DFT results

When the Ni_Cu + N_i defect complex in copper (Fm3̄m) (supercell with 108 lattice sites) is calculated with RPBE on rescaled r2SCAN geometries (remark: not checked against measurements; only an order of magnitude, with no vibrational entropy), the log₁₀ Keq for the pairing reaction X + Y ⇌ XY at 100 °C (dilute limit, concentrations normalized per host atom) is 5.2 and the log₁₀ Keq for the pairing reaction X + Y ⇌ XY at 400 °C (dilute limit, concentrations normalized per host atom) is 3.2.
We ran PBEsol on rescaled r2SCAN geometries on the Mn-N pair (Mn on Al's site and interstitial N) in Al (Fm-3m) (108-site supercell) (remark: not checked against measurements; may not be converged with the k-mesh; only an order of magnitude, with no vibrational entropy) and found that its log₁₀ Keq for the pairing reaction X + Y ⇌ XY at 100 °C (dilute limit, concentrations normalized per host atom) is 2.0.